Q: What does LC-ωPBE-D3(BJ)/SMD//B3LYP-D4 give for Ge–F bond cleavage in Ge(OH)₃-F via acid hydrolysis with H₃O⁺ in water (3 further explicit waters, etchant at 1 mol/L, an alternative to the lowest path found, associative path) (remark: this method missed its lab check; probably too high, as the hydronium must stay beside the bond)?
A: The activation free energy at 25 °C (largest rise from the reactants or any earlier minimum) is 76.4 kJ mol⁻¹.

Q: What does LC-ωPBE-D3(BJ)/SMD//B3LYP-D4 give for Si-O cleavage by OH⁻(aq) in a borosilicate glass model (cluster: SiF₃-OB(OH)₃⁻) (3 further explicit waters, etchant at 1 mol/L, a second alternative to the lowest path found, associative path) (remark: this method missed its lab check; continuum solvation is poor at so high a charge)?
A: The activation free energy at 25 °C (largest rise from the reactants or any earlier minimum) is 63.5 kJ mol⁻¹.

Task: estimate the r2SCAN-D4/SMD//B3LYP-D4 result for the aqueous cleavage of the Si-O bond of Si(OH)3-OB(OH)3⁻ (a cluster model of borosilicate glass) by HF with H3O⁺ (3 further explicit waters, etchant at 1 mol/L, its parts already together, an alternative to the lowest path found, associative path) (remark: this method missed its lab check).
Answer: activation free energy at 25 °C (largest rise from the reactants or any earlier minimum) 52.3 kJ mol⁻¹

Q: What does ωB97M-V/SMD//B3LYP-D4 give for the aqueous oxidation of the Si-H bond of SiH(SiH3)2-H (a cluster model of silicon) by H2SO5 (3 further explicit waters, etchant at 1 mol/L, its parts already together, one-step oxidation) (remark: this method missed its lab check; B3LYP-D4 and ωB97M-V disagree, so the saddle may be misplaced; probably too high, as this functional overestimates saddles with a long O-O bond)?
A: The activation free energy at 25 °C (largest rise from the reactants or any earlier minimum) is 144.9 kJ mol⁻¹ and the per-bond log10 TST rate (rate in s⁻¹) for 1 M preassociated etchant at T = 25 °C is -12.6.

Task: estimate the ωB97M-V/SMD//B3LYP-D4 result for the cleavage of the Si–O bond in the Ga silicate model cluster Si(OH)₃-OGa(OH)₂(H₂O) by aqueous HF in the presence of H₃O⁺ (3 further explicit waters, etchant at 1 mol/L, its parts already together, an alternative to the lowest path found, associative path) (remark: this method missed its lab check; the metal has fewer neighbors than in many solids, so may react far more easily than its film; the metal may hold too few waters; forms with a further bridge, which can be much lower, were left out).
Answer: activation free energy at 25 °C (largest rise from the reactants or any earlier minimum) 55.2 kJ mol⁻¹

Q: What does DLPNO-CCSD(T)/CBS//B3LYP-D4 plus ωB97M-V/SMD solvation give for the aqueous cleavage of the Si-N bond of Si(OH)3-NH2 (a cluster model of silicon nitride) by HCl (3 further explicit waters, etchant at 1 mol/L, its parts already together, associative path) (remark: this method missed its lab check; ωB97M-V's Si-N barriers are far below those from measured etch rates)?
A: The activation free energy at 25 °C (largest rise from the reactants or any earlier minimum) is 44.8 kJ mol⁻¹ and the per-bond log10 TST rate (rate in s⁻¹) for 1 M preassociated etchant at T = 25 °C is 4.9.

Q: What does r2SCAN-D4/SMD//B3LYP-D4 give for the aqueous oxidation of the Si-Si bond of SiH2(OH)-SiH2OH (a cluster model of silicon) by peracetic acid (3 further explicit waters, etchant at 1 mol/L, an alternative to the lowest path found, one-step oxidation) (remark: this method missed its lab check)?
A: The activation free energy at 25 °C (largest rise from the reactants or any earlier minimum) is 47.2 kJ mol⁻¹.

Task: estimate the LC-ωPBE-D3(BJ)/SMD//B3LYP-D4 result for the aqueous cleavage of the Ge-Ge bond of GeH(SiH3)2-GeH3 (a cluster model of SiGe) by water (3 further explicit waters, in pure water, an alternative to the lowest path found, direct path with no adduct) (remark: this method missed its lab check; a structure keeps a stray imaginary mode; ωB97M-V's barriers for Ge and SiGe are far above those from measured etch rates).
Answer: activation free energy at 25 °C (largest rise from the reactants or any earlier minimum) 207.2 kJ mol⁻¹

Q: What does LC-ωPBE-D3(BJ)/SMD//B3LYP-D4 give for H₃PO₄-promoted aqueous Si–Br hydrolysis in Si(SiH₃)₃–Br (a model cluster for Si after halogen etching) (3 further explicit waters, etchant at 1 mol/L, associative path) (remark: this method missed its lab check; rough, as its top isn't a saddle)?
A: The activation free energy at 25 °C (largest rise from the reactants or any earlier minimum) is 38.2 kJ mol⁻¹ and the per-bond log10 TST rate (rate in s⁻¹) for 1 M etchant at T = 25 °C is 6.1.

Q: What does r2SCAN-D4/SMD//B3LYP-D4 give for the Si-Si cleavage reaction between F⁻(aq) and the Si(OH)₃-SiH₃ cluster model of silicon (1 further explicit water, etchant at 1 mol/L, associative path) (remark: this method missed its lab check; with so few waters the separated reactants lie too high, so the etchant seems too reactive)?
A: The activation free energy at 25 °C (largest rise from the reactants or any earlier minimum) is 23.3 kJ mol⁻¹ and the per-bond log10 TST rate (rate in s⁻¹) for 1 M etchant at T = 25 °C is 8.7.

Task: estimate the LC-ωPBE-D3(BJ)/SMD//B3LYP-D4 result for the reaction in which H₂O₂ oxidises the Ge–Ge bond of the germanium model fragment GeH(GeH₃)(OH)-GeH₃ in an aqueous medium (3 further explicit waters, etchant at 1 mol/L, multistep oxidation) (remark: this method missed its lab check; ωB97M-V's barriers for Ge and SiGe are far above those from measured etch rates).
Answer: activation free energy at 25 °C (largest rise from the reactants or any earlier minimum) 173.1 kJ mol⁻¹ and per-bond log10 TST rate (rate in s⁻¹) for 1 M etchant at T = 25 °C -17.5

Q: What does ωB97M-V/C-PCM//B3LYP-D4 give for the rupture of the Y–O linkage of Y(OH)₂(H₂O)–OSi(OH)₃ (a molecular model of yttrium silicate) on reaction with H₃PO₄ in water (3 further explicit waters, etchant at 1 mol/L, a path on which the metal first binds the new group) (remark: this method missed its lab check; rough, as its top isn't a saddle; the metal has fewer neighbors than in many solids, so may react far more easily than its film; the metal may hold too few waters; ωB97M-V's barriers on metals are below measured ones; forms with a further bridge, which can be much lower, were left out)?
A: The Gibbs free energy barrier at 25 °C (largest rise from the reactants or any preceding minimum, including off-path minima) is 94.2 kJ mol⁻¹ and the per-bond log10 TST rate (rate in s⁻¹) for 1 M etchant at T = 25 °C is -3.7.

Q: What does ωB97M-V/SMD//B3LYP-D4 give for the wet-etch step in which HF in water breaks the Ge-O bond of Ge(OH)₃-OSi(OH)₃ (cluster model of the oxide formed on SiGe) (3 further explicit waters, etchant at 1 mol/L, associative path) (remark: this method missed its lab check)?
A: The activation free energy at 25 °C (largest rise from the reactants or any earlier minimum) is 30.1 kJ mol⁻¹, the per-bond log10 TST rate (rate in s⁻¹) for 1 M etchant at T = 25 °C is 7.5 and the log_10 of the per-bond second-order Eyring rate constant (M⁻¹ s⁻¹) at 25 °C in the dilute limit is 7.5.

Task: estimate the PBE0-D3(BJ)/SMD//B3LYP-D4 result for HF-induced Ge–H bond breaking in the SiGe model cluster Ge(SiH₃)₂(OH)–H in water (3 further explicit waters, etchant at 1 mol/L, associative path) (remark: this method missed its lab check; ωB97M-V's barriers for Ge and SiGe are far above those from measured etch rates).
Answer: activation free energy at 25 °C (largest rise from the reactants or any earlier minimum) 117.6 kJ mol⁻¹ and per-bond log10 TST rate (rate in s⁻¹) for 1 M etchant at T = 25 °C -7.8

Task: estimate the r2SCAN-D4/SMD//B3LYP-D4 result for the aqueous cleavage of the Si-O bond of SiF3-OSi(OH)3 (a cluster model of SiO2) by H3PO4 with H3O⁺ (3 further explicit waters, etchant at 1 mol/L, its parts already together, associative path) (remark: this method missed its lab check).
Answer: activation free energy at 25 °C (largest rise from the reactants or any earlier minimum) 45.7 kJ mol⁻¹ and per-bond log10 TST rate (rate in s⁻¹) for 1 M preassociated etchant at T = 25 °C 4.8

Q: What does DLPNO-CCSD(T)/CBS//B3LYP-D4 plus ωB97M-V/SMD solvation give for the OH⁻-induced splitting of the Si–N bond of the water-solvated silicon nitride cluster SiF₃-NHSiH₃ (3 further explicit waters, etchant at 1 mol/L, associative path) (remark: this method missed its lab check; ωB97M-V's Si-N barriers are far below those from measured etch rates)?
A: The activation free energy at 25 °C (largest rise from the reactants or any earlier minimum) is 66.5 kJ mol⁻¹ and the per-bond log10 TST rate (rate in s⁻¹) for 1 M etchant at T = 25 °C is 1.1.

Q: What does PBE0-D3(BJ)/SMD//B3LYP-D4 give for hydrolytic cleavage of the silicon–germanium bond of the SiGe model compound SiH₂(OH)-GeH₃ by H2O in an aqueous medium (3 further explicit waters, in pure water, associative path) (remark: this method missed its lab check; ωB97M-V's barriers for Ge and SiGe are far above those from measured etch rates)?
A: The activation free energy at 25 °C (largest rise from the reactants or any earlier minimum) is 87.5 kJ mol⁻¹ and the log10 k (Eyring, per bond, k in s⁻¹, 25 °C, pure water) is -2.5.

Task: estimate the ωB97M-V/SMD//B3LYP-D4 result for Si-Ge bond breaking by OH⁻(aq) in SiGe modeled as a SiH₂(OH)-Ge(GeH₃)₃ cluster (3 further explicit waters, etchant at 1 mol/L, an alternative to the lowest path found, direct path with no adduct) (remark: this method missed its lab check; ωB97M-V's barriers for Ge and SiGe are far above those from measured etch rates).
Answer: activation free energy at 25 °C (largest rise from the reactants or any earlier minimum) 62.4 kJ mol⁻¹

Task: estimate the PBE0-D3(BJ)/SMD//B3LYP-D4 result for the aqueous cleavage of the Sb-O bond of Sb(OH)2-OSb(OH)2 (a cluster model of the native oxide of a III-V compound of Sb) by HF2⁻ (3 further explicit waters, etchant at 1 mol/L, an alternative to the lowest path found, associative path) (remark: this method missed its lab check; rough, as a constrained structure stands in for a saddle).
Answer: activation free energy at 25 °C (largest rise from the reactants or any earlier minimum) 28.8 kJ mol⁻¹

Q: What does LC-ωPBE-D3(BJ)/SMD//B3LYP-D4 give for the cleavage of the Ge–Ge bond in the Ge cluster model GeH(GeH₃)(OH)-GeH₃ by aqueous HF₂⁻ (3 further explicit waters, etchant at 1 mol/L, direct path with no adduct) (remark: this method missed its lab check; ωB97M-V's barriers for Ge and SiGe are far above those from measured etch rates)?
A: The activation free energy at 25 °C (largest rise from the reactants or any earlier minimum) is 136.8 kJ mol⁻¹ and the per-bond log10 TST rate (rate in s⁻¹) for 1 M etchant at T = 25 °C is -11.2.

Q: What does r2SCAN-D4/SMD//B3LYP-D4 give for the breaking of the Si-O bond in a cluster model of SiO₂, Si(OH)₃-OSi(OH)₃, on reaction with F⁻ in the aqueous phase (4 further explicit waters, etchant at 1 mol/L, associative path) (remark: this method missed its lab check)?
A: The activation free energy at 25 °C (largest rise from the reactants or any earlier minimum) is 58.2 kJ mol⁻¹ and the per-bond log10 TST rate (rate in s⁻¹) for 1 M etchant at T = 25 °C is 2.6.

Q: What does r2SCAN-D4/SMD//B3LYP-D4 give for the H₂F₃⁻-induced splitting of the Si–N bond of the water-solvated silicon nitride cluster Si(NHSiH₃)₂F-NHSiH₃ (3 further explicit waters, etchant at 1 mol/L, associative path) (remark: this method missed its lab check; ωB97M-V's Si-N barriers are far below those from measured etch rates)?
A: The activation free energy at 25 °C (largest rise from the reactants or any earlier minimum) is 33.2 kJ mol⁻¹ and the per-bond log10 TST rate (rate in s⁻¹) for 1 M etchant at T = 25 °C is 7.0.

Task: estimate the ωB97M-V/C-PCM//B3LYP-D4 result for the aqueous cleavage of the Si-O bond of Si(OH)3-OCH3 (a cluster model of deposited SiO2) by acid hydrolysis with H3O⁺ (3 further explicit waters, etchant at 1 mol/L, associative path) (remark: this method missed its lab check; probably too high, as the hydronium must stay beside the bond).
Answer: activation free energy at 25 °C (largest rise from the reactants or any earlier minimum) 66.4 kJ mol⁻¹ and per-bond log10 TST rate (rate in s⁻¹) for 1 M etchant at T = 25 °C 1.2

Q: What does PBE0-D3(BJ)/SMD//B3LYP-D4 give for the aqueous cleavage of the Si-N bond of Si(NH2)-NH at a corner of the cage Si4(NH)6, whose other corners bear H (a cluster model of silicon nitride) by HF with H3O⁺ (3 further explicit waters, etchant at 1 mol/L, its parts already together, an alternative to the lowest path found, associative path) (remark: this method missed its lab check; ωB97M-V's Si-N barriers are far below those from measured etch rates)?
A: The activation free energy at 25 °C (largest rise from the reactants or any earlier minimum) is 28.1 kJ mol⁻¹.